| Crystal | Symmetry | System | Theory | Density of states within about 0.2 eV of the Fermi energy [states/eV per atom] |
|---|---|---|---|---|
| trigonal Y₂HfN₃ | P-3m1, trigonal | - | BEEF-vdW | 0.186 |
| La3As2S | P-3m1 | (10-10) surface, 11.1 Å film | optPBE-vdW | 0.689 |